* H at the bcc Mo Σ13 (431)[1̄11] symmetric tilt boundary, one impurity atom per 1.01 nm²: DFT (r2SCAN) (remark: not checked against measurements) free-surface segregation energy from an interstitial site in bulk Mo (negative if bound) (solute at its most stable site on either fracture surface) -1.50 eV
* clean Ru(0001), reaction Ru(tmm)(CO)3 → Ru(tmm)(CO)2* + CO* (Ru(tmm)(CO)3 = tricarbonyl(trimethylenemethane)ruthenium) at a full inhibitor layer of trimethylamine (bound by NMe3 → C3H8N* + ½ H2; 3.2 per nm²), less one molecule per cell,, 1.57 nm² slab cell, gas phase at 10 Pa: transition-state theory on optB88-vdW//r2SCAN+rVV10 (remark: not checked against measurements; from a constrained structure, not a true saddle; the inhibitors move aside, over an unknown barrier; the top may be a constrained point on the way into the layer; with estimated vibrations) log10 of the rate constant of the reaction from the adsorbed state in s⁻¹ (250 °C) 5.5
* amorphous phase of In-Ga-Zn-O with 2:3:1 cation stoichiometry, O atom (of a hydroxyl; neighbours Ga at 1.90 Å (which has 4 O), In at 2.12 Å (6 O); H at 1.004 Å; 1.0 Å from the defect) at interstitial H (charge -1; as a hydroxyl; nearest metals Ga at 2.5 Å, In at 2.5 Å, Ga at 2.6 Å, Ga at 3.0 Å and Ga at 3.0 Å): DFT (r2SCAN) (remark: not checked against measurements; a learned potential made the glass; it may ionize in a larger cell; metals trap two of the electrons, and in HSE06 such forms are almost never as stable as charge +1; without the cell's charged background, about 0.2 eV higher per unit of positive charge; with the core hole its sign may differ) initial-state O 1s binding-energy shift (relative to its element's mean in the defect-free film) 0.64 eV, initial-state O 1s binding-energy shift (relative to the same atom without the defect) 0.58 eV
* amorphous In-Ga oxide (In:Ga = 2:1), In atom (bonded to 5 O at 2.09 to 2.27 Å), defect-free, quenched sample 1: HSE06 on r2SCAN geometries (remark: such values missed their lab check, which had only other elements; a learned potential made the glass) quadrupole coupling C_Q of ¹¹⁵In 256 MHz
* abstraction reaction In(CH₃)₃ + CH₃ → In(CH₂)(CH₃)₂ + CH₄ in the gas phase: PBE0-D3(BJ)//ωB97X-D3(BJ) reaction enthalpy at 298 K -19.2 kJ/mol
* interstitial O₂ molecule in amorphous In-Ga-Zn oxide (In:Ga:Zn = 2:1:1), charge -1, as a superoxide ion, with O bonded to In at 2.36 Å, and O bonded to Zn at 2.19 Å, In at 2.42 Å: DFT (r2SCAN) (remark: a learned potential made the glass) O-O bond length 1.328 Å, highest harmonic wavenumber of the defect's atoms, with the host held 1136 cm-1, mean Bader charge of that O -0.39 e
* the aqueous cleavage of the Ge-Si bond of Ge(SiH3)(OH)2-SiH3 (a cluster model of SiGe) by HF2⁻ with NH4⁺, 3 further explicit waters, etchant at 1 mol/L, its parts already together, associative path: ωB97M-V/SMD//B3LYP-D4 (remark: this method missed its lab check; ωB97M-V's barriers for Ge and SiGe are far above those from measured etch rates) gas-phase electronic part of the Gibbs energy barrier at 25 °C 78.3 kJ/mol, continuum solvation part of the Gibbs energy barrier at 25 °C 1.3 kJ/mol, zero-point part of the Gibbs energy barrier at 25 °C 2.2 kJ/mol, thermal enthalpy part of the Gibbs energy barrier at 25 °C -1.9 kJ/mol, entropic (-TΔS) part of the Gibbs energy barrier at 25 °C 55.2 kJ/mol
* w-AlN with 25% Y on the cation sublattice, ordered as complete columns parallel to c, Al₃₆Y₁₂N₄₈ supercell, zero stress: DFT (r2SCAN) static permittivity perpendicular to c (at fixed strain) 10.12, static permittivity along c (at fixed strain) 11.94
* S-phase Al₂CuMg: RPBE (remark: not checked against measurements) ballistic conductance per area (across the (001) plane) 0.657 ×10¹⁵ S/m², ballistic conductance per area (across the (100) plane) 0.615 ×10¹⁵ S/m², ballistic conductance per area (across the (010) plane) 0.484 ×10¹⁵ S/m², ballistic conductance per area (across the (110) plane) 0.610 ×10¹⁵ S/m², ballistic conductance per area (across the (101) plane) 0.661 ×10¹⁵ S/m², ballistic conductance per area (across the (011) plane) 0.628 ×10¹⁵ S/m²
* amorphous SiO₂ surface with OH at an areal density of 4.1 nm⁻², Si atom (bonded to 2 F, and to O of the surface) of intact adsorbed SiF2, adsorbate coverage of 0.69 per nm²: PBEsol ΔSCF on r2SCAN+rVV10 geometries (remark: not checked against measurements; one small patch, and a learned potential made the glass; the surface is metastable, as it has a lower form; at best metastable, as a reacted form is lower) core-level Si 2p3/2 binding-energy shift (relative to Si bonded to 2 F in gaseous SiF2) -2.28 eV
* gas-phase dissociative ionization e⁻ + Si(nBu)F3 → Si(nBu)F2 + F⁺ + 2 e⁻: r2SCAN-D4//ωB97X-D3(BJ) (remark: not checked against measurements) thermochemical threshold energy at 0 K 24.42 eV
* N on O's site in amorphous In-Zn oxide (In:Zn = 1:3), charge 0, with N bonded to Zn at 1.95 Å, Zn at 1.97 Å, Zn at 1.97 Å, In at 2.25 Å: DFT (r2SCAN) (remark: a learned potential made the glass) Bader charge of that N -1.24 e
* Cl-exchanged OH,H-co-terminated Si(100)-(2×1) (one OH and one H per dimer, every OH on the same side of the row) with 3.4 OH per nm² converted to Cl, 1.18 nm^2 surface supercell: HSE06//r2SCAN+rVV10 (remark: r2SCAN+rVV10 missed its lab check on level shifts) highest occupied level of the slab's upper half (relative to vacuum) -6.18 eV, lowest unoccupied level of the slab's upper half (relative to vacuum) -4.36 eV
* the second transition state in the aqueous cleavage of the Si-Si bond of Si(OH)2-Si on an edge of a ten-atom cage cut from silicon and capped with H, as on a (100) face (a cluster model of silicon) by HF, 3 further explicit waters, etchant at 1 mol/L, associative path; at this point: Si-Si breaks: B3LYP-D4/C-PCM (remark: the vibrations don't confirm a saddle) Si-Si distance (bond to the leaving group) 3.178 Å
* gas-phase ion-pair formation e⁻ + HfEtCl3 → HfCl3⁻ + C2H5⁺ + e⁻: CCSD(T)//ωB97X-D3(BJ) (remark: not checked against measurements) thermochemical threshold energy at 0 K 9.80 eV
* otherwise hydrogen-terminated silicon (001)-(2×1) with one arsenic atom just below the adsorption site, reaction SiHCl3(g) → SiHCl2* + Cl* (dissociative adsorption) at the two atoms of one dimer (bare Si and bare Si), periodic surface cell, 2.36 nm²: RPBE//r2SCAN+rVV10 (remark: r2SCAN+rVV10 missed its lab check on barriers) activation barrier (from the adsorbed state) 0.51 eV, transition-state energy (relative to the separated reactants) 0.78 eV, reverse barrier 1.53 eV, overall barrier (largest rise from any state to a later one) 0.78 eV
* amorphous InGaZnO4 of low density (5.53 g/cm³), Ga atom (bonded to 4 O; 3.40 Å from the defect) at interstitial H (charge -1; as H on metal; nearest metals In at 1.8 Å, In at 2.0 Å, In at 3.3 Å, Zn at 3.4 Å and Ga at 3.4 Å): DFT (r2SCAN) (remark: such values missed their lab check; a learned potential made the glass; usually not the lowest form at this charge) quadrupole coupling C_Q of ⁷¹Ga -23.6 MHz, field-gradient asymmetry η 0.87
* amorphous HfO2 on amorphous Al2O3, O atom (bonded to 1 H at 0.96 Å and 2 Al at 1.89 to 1.99 Å; bonded to the added H; 2.6 Å into the amorphous Al2O3 from the interface) at interstitial H (charge +1; 1.9 Å into the amorphous Al2O3 from the interface) in a stack: hybrid DFT (HSE06) (remark: one small model of the interface) intrinsic-atomic-orbital (IAO) charge of O (ground state) -0.74 e
* wurtzite aluminum nitride (No. 186), carbon atom occupying a nitrogen lattice site, charge 0, spin 1/2, about Cs symmetry, nucleus: N with 4 Al at 1.89 to 1.92 Å, 3.08 Å from the atom with the most spin: hybrid DFT (HSE06) net p spin on the atom (in its PAW sphere) 0.044 electrons
* orthorhombic Hf₀.₅Zr₀.₅O₂ thin film between (111)-oriented TiN electrodes, added Al atom (bonded to 2 N at 1.98 to 2.29 Å, 2 Ti at 2.98 to 3.10 Å and 2 Zr at 2.99 to 3.12 Å; in the electrode's outer plane that the polarization points towards) at Al on Ti's site (in the electrode's outer plane that the polarization points towards) in a stack: LAK ΔSCF on r2SCAN geometries (remark: atoms' shifts narrowly missed their lab check; one small model of the interface; includes a wider rearrangement of the stack; atoms move off their sites; the stack's own moments are left out; the oxide's binding energies are probably too high) core-level Al 2p binding energy (from the Fermi level, calibrated to one measured line) 73.28 eV
* amorphous In-Ga-Zn oxide (In:Ga:Zn = 5:1:6), In atom (neighbours O at 2.13, 2.18, 2.24, 2.27 and 2.27 Å; H at 1.84 Å; nearest metal Zn at 2.85 Å; 1.84 Å from the defect) at interstitial H (charge -1; as H on metal; nearest metals In at 1.8 Å, Zn at 2.2 Å, Zn at 2.5 Å, Zn at 3.2 Å and In at 3.3 Å): DFT (r2SCAN) (remark: not checked against measurements; a learned potential made the glass; usually not the lowest form at this charge; without the cell's charged background, about 0.2 eV higher per unit of positive charge; with the core hole its sign may differ) initial-state In 1s binding-energy shift (relative to its element's mean in the defect-free film) -0.34 eV, initial-state In 1s binding-energy shift (relative to the same atom without the defect) -0.51 eV
* hydrogenated amorphous silicon carbonitride (SiCN:H) with 39% H (modelled as Si36N22C28H54), reaction Si-CH3 + HF → Si-F + CH4 of one molecule with one Si-CH3 bond, at one 1.86 Å bond picked as typical, with the attacked Si bonded to 3 N and 1 C, and the leaving C to 3 H and 1 Si at angles of 109°, 112° and 113° to the bond, at the transition state: r2SCAN+rVV10 (remark: the glass is a bond-switching model) Bader charge of the attacked Si 3.05 e, Bader charge of the leaving C -0.66 e, Bader charge of the molecule's F -0.80 e, Bader charge of the transferred H 0.49 e
* the reaction TiF4* + AlCl2* → AlCl2F* + TiF3* on Al-terminated γ-TiAl(110): r2SCAN+rVV10//rev-vdW-DF2 (remark: the same calculation in rev-vdW-DF2 missed its lab check; the slab's lower magnetic state isn't used) activation barrier from the separately adsorbed reactants 0.57 eV
* 3-atom Ru cluster on clean beta-phase Si₃N₄(0001), lowest in energy among the flat-lying isomers: r2SCAN+rVV10 (remark: the surface is metastable, as it has a lower form) shortest Ru-Ru distance within the cluster 2.38 Å, shortest distance to a surface N atom 1.92 Å, net Bader charge on the cluster 0.49 e, net Hirshfeld spin moment on the cluster 1.9 μB, adhesion energy against the free cluster frozen in this shape (positive if bound) 10.77 eV